DFT results

According to RPA@r²SCAN, orthorhombic HfO₄Pt [Cmmm] (starting from the P2/m structure) has an E − E(I41md) of -18.08 meV per atom.